First-principles data

In2SnBr6 (space group R3) by r²SCAN+rVV10 -> mean Bader charge (In) 1.14 e, mean Bader charge (Sn) 1.20 e, mean Bader charge (Br) -0.58 e
ScBi (scandium bismuthide) (space group P63/mmc, No. 194) by r²SCAN+rVV10 -> mean Bader charge (Sc) 1.54 e, mean Bader charge (Bi) -1.54 e